Calculated properties

| crystal | symmetry | case | method | remark | result |
|---|---|---|---|---|---|
| ilmenite CoMnO3 | - | - | Hartree-Fock | - | largest spin moment on one atom 3.096 μB |
| (11-20)-oriented LiNbO3-type magnesium metastannate surface | - | 5.3 Å thick | r²SCAN | - | electron affinity 4.75 eV |
| (100)-oriented tetragonal V7Sn surface | I4/mmm | 4.3 Å thick | HSE06 | - | theoretical band gap 0.00 eV |
| BaAu2InSn | I-4m2 | - | PBEsol | without LO-TO splitting | top optical phonon 142 cm-1 |